* TiVMoPt intermetallic in F4̄3m, (110) surface, t_film = 8.7 Å: GGA-PBEsol near-Fermi-level density of states (DOS, window half-width ≈ 0.2 eV) 0.933 states/eV per atom
* ScIrGa2 in Cmcm: r2SCAN+rVV10 near-Fermi-level density of states (DOS, window half-width ≈ 0.2 eV) 0.558 states/eV per atom
* YbCuBi intermetallic in P6₃mc, (101̄0) surface, t_film = 11.9 Å: v2-sregTM near-Fermi-level density of states (DOS, window half-width ≈ 0.2 eV) 0.213 states/eV per atom
* lanthanum zinc aluminum silicide La₃ZnAl₃Si₂ in P6̄2m, (101̄0) surface, t_film = 12.5 Å: r²SCAN near-Fermi-level density of states (DOS, window half-width ≈ 0.2 eV) 0.325 states/eV per atom
* FeCoTe4 in P2/m: r2SCAN+rVV10 near-Fermi-level density of states (DOS, window half-width ≈ 0.2 eV) 0.422 states/eV per atom, degree of spin polarisation around E_F -4.08 %, maximum local spin moment 2.259 Bohr magnetons
* Ir3B2 in Fdd2: GGA-PBEsol near-Fermi-level density of states (DOS, window half-width ≈ 0.2 eV) 0.586 states/eV per atom
* Ca3Ag2 in P4/mbm, (100) surface, 8.0 Å film: GGA-PBEsol (remark: doubtful) near-Fermi-level density of states (DOS, window half-width ≈ 0.2 eV) 0.880 states/eV per atom
* Sc₂ZnGa intermetallic, (110) thin film, approximately 9 Å thick: HSE06 near-Fermi-level density of states (DOS, window half-width ≈ 0.2 eV) 0.593 states/eV per atom
* Ti₂Pt intermetallic, (100) thin film, approximately 8 Å thick: r²SCAN near-Fermi-level density of states (DOS, window half-width ≈ 0.2 eV) 1.035 states/eV per atom
* AgCu₂ intermetallic in I4/mmm: HSE06 near-Fermi-level density of states (DOS, window half-width ≈ 0.2 eV) 0.221 states/eV per atom, Fermi velocity averaged over the Fermi surface 13.41 10⁵ m/s
* CoAg₃Cu₂ intermetallic in P3m1, (112̄0) surface, t_film = 4.1 Å: GGA-PBEsol (remark: doubtful) near-Fermi-level density of states (DOS, window half-width ≈ 0.2 eV) 0.565 states/eV per atom
* Cu3Sn in I4/mmm, (100) surface, 7.7 Å film: HSE06 (remark: doubtful) near-Fermi-level density of states (DOS, window half-width ≈ 0.2 eV) 0.345 states/eV per atom
* MnPt₅Ni₆ intermetallic in Cmmm, (010) surface, t_film = 16.8 Å: GAM near-Fermi-level density of states (DOS, window half-width ≈ 0.2 eV) 1.291 states/eV per atom, degree of spin polarisation around E_F -65.48 %, maximum local spin moment 3.710 Bohr magnetons
* Pd₈Au₃ intermetallic, (100) thin film, film thickness ~8 Å, {510}-oriented with respect to the parent cubic axes, Pt in place of the outermost Pd: r²SCAN near-Fermi-level density of states (DOS, window half-width ≈ 0.2 eV) 1.334 states/eV per atom
* Sc₄RhGa₃ intermetallic in P4/mmm: r²SCAN near-Fermi-level density of states (DOS, window half-width ≈ 0.2 eV) 0.470 states/eV per atom
* Ca2PtP in Amm2: HISS near-Fermi-level density of states (DOS, window half-width ≈ 0.2 eV) 0.489 states/eV per atom, Fermi velocity averaged over the Fermi surface 3.682 10⁵ m/s
* Ir4Ni in R-3m, (10-11) surface, 4.6 Å film: vdW-DF near-Fermi-level density of states (DOS, window half-width ≈ 0.2 eV) 1.768 states/eV per atom
* Mg₅Zn₄ intermetallic in I4/mmm, (100) surface, t_film = 4.4 Å: BEEF-vdW near-Fermi-level density of states (DOS, window half-width ≈ 0.2 eV) 0.497 states/eV per atom
* Sc₂NiIn₂Sn₄ intermetallic in Cmmm, (100) surface, t_film = 6.3 Å: LDA near-Fermi-level density of states (DOS, window half-width ≈ 0.2 eV) 0.714 states/eV per atom
* MgHfZn intermetallic in P4/nmm, (100) surface, t_film = 9.6 Å: rev-vdW-DF2 near-Fermi-level density of states (DOS, window half-width ≈ 0.2 eV) 0.664 states/eV per atom
* Ni₂Cu₃Al₃ intermetallic in P6̄2m: GGA-PBEsol (remark: doubtful: the k-mesh, or the interpolation on it, may be too coarse) near-Fermi-level density of states (DOS, window half-width ≈ 0.2 eV) 0.278 states/eV per atom
* NbPd₇ intermetallic in I4/mmm, (100) surface, t_film = 9.8 Å: r²SCAN near-Fermi-level density of states (DOS, window half-width ≈ 0.2 eV) 0.632 states/eV per atom
* yttrium aluminum silicide Y₂Al₃Si₂ in C2/m, (100) surface, t_film = 19.8 Å: HSE06 near-Fermi-level density of states (DOS, window half-width ≈ 0.2 eV) 0.348 states/eV per atom
* Ta₄VMo intermetallic in P4/mmm, (110) surface, t_film = 9.0 Å: HSE06 (remark: doubtful) near-Fermi-level density of states (DOS, window half-width ≈ 0.2 eV) 0.762 states/eV per atom